DFT results

Compound, Symmetry, Functional, Result, expt.
monoclinic hafnium molybdenum oxide HfMoO4, "C2/m, monoclinic", r2SCAN+U shifted to the HSE06 gap, refractive index n at 10° from [100] (λ = 589 nm) 2.25; RI at 589 nm (vibration direction 29° from b) 2.33; index of refraction at 589 nm for light polarized 31° from the c-axis 2.55, -
monoclinic rubidium praseodymium tungsten oxide RbPrW2O8, "C2/c, monoclinic", r2SCAN shifted to the HSE06 gap, index of refraction at 589 nm for light polarized 57° from the c-axis 2.05; refractive index n at 17° from [100] (λ = 589 nm) 2.09; refractive index n_b at 589 nm 2.10, -
K3LiSi4, Pnma, r2SCAN shifted to the HSE06 gap, refractive index along the a axis at 589 nm 3.33; refractive index n_b at 589 nm 3.59; real part of the refractive index for E ∥ c at 589 nm 3.16, -
orthorhombic potassium nickel sulfide K2Ni3S4, "Fddd, orthorhombic", r2SCAN shifted to the HSE06 gap, refractive index along the a axis at 589 nm 2.72; refractive index n_b at 589 nm 2.72; real part of the refractive index for E ∥ c at 589 nm 2.63, -
C24H16Cl4I2N4O4Ru2, P-1, r2SCAN+rVV10 shifted to the HSE06 gap, index of refraction at 589 nm for light polarized 39° from the c-axis 1.77; refractive index n at 30° from [100] (λ = 589 nm) 2.09; refractive index n for 589 nm light polarised nearly perpendicular to (010) 2.26, -
monoclinic diarsenic trioxide (As2O3), "C2, monoclinic", r2SCAN+rVV10 shifted to the HSE06 gap, refractive index n for 589 nm light polarised normal to (001) 1.85; refractive index n_b at 589 nm 1.97; refractive index along the a axis at 589 nm 1.97, "As2O3 (claudetite): refractive index 1.92 (at 589 nm, anisotropic crystal)"
orthorhombic lanthanum silver telluride LaAgTe2, "Amm2, orthorhombic", r2SCAN+rVV10 shifted to the HSE06 gap, refractive index along the a axis at 589 nm 3.63; refractive index n_b at 589 nm 3.61; real part of the refractive index for E ∥ c at 589 nm 3.42, -
tetragonal strontium bismuth cobalt oxide Sr2BiCoO6, "I4/m, tetragonal", r2SCAN+U shifted to the HSE06 gap, RI at 589 nm (polarization ⊥ c) 2.49; real part of the refractive index for E ∥ c at 589 nm 2.72, -
triclinic lithium nickel oxide Li2Ni3O6, "P-1, triclinic", r2SCAN+U shifted to the HSE06 gap, RI at 589 nm (vibration direction 32° from b) 2.65; refractive index n at 28° from [100] (λ = 589 nm) 3.12; index of refraction at 589 nm for light polarized 51° from the c-axis 3.24, -
trigonal lead bismuth indium chloride PbBiInCl6, "P-31c, trigonal", r2SCAN+rVV10 shifted to the HSE06 gap, RI at 589 nm (polarization ⊥ c) 2.16; real part of the refractive index for E ∥ c at 589 nm 2.14, -
tetragonal barium zirconium nitride BaZrN2, "P4/nmm, tetragonal", r2SCAN shifted to the HSE06 gap, RI at 589 nm (polarization ⊥ c) 2.94; real part of the refractive index for E ∥ c at 589 nm 2.83, -
rhombohedral LaI2F, "R3m, rhombohedral", r2SCAN+rVV10 shifted to the HSE06 gap, RI at 589 nm (polarization ⊥ c) 2.14; real part of the refractive index for E ∥ c at 589 nm 2.20, -
rhombohedral rubidium chromium chloride Rb3CrCl6, "R-3c, rhombohedral", r2SCAN+U+rVV10 shifted to the HSE06 gap, RI at 589 nm (polarization ⊥ c) 1.69; real part of the refractive index for E ∥ c at 589 nm 1.68, -
monoclinic bismuth zinc chromium oxide BiZnCrO5, "P21/c, monoclinic", r2SCAN+U shifted to the HSE06 gap, refractive index n at 589 nm for polarisation normal to (100) 2.43; real part of the refractive index for E ∥ c at 589 nm 2.85; refractive index n_b at 589 nm 3.41, -
hexagonal indium aluminum oxide InAlO3, "P63/mmc, hexagonal", r2SCAN shifted to the HSE06 gap, RI at 589 nm (polarization ⊥ c) 1.89; real part of the refractive index for E ∥ c at 589 nm 1.85, -
tetragonal lanthanum bismuth oxide LaBiO4, "I41/a, tetragonal", r2SCAN shifted to the HSE06 gap, RI at 589 nm (polarization ⊥ c) 2.31; real part of the refractive index for E ∥ c at 589 nm 2.27, -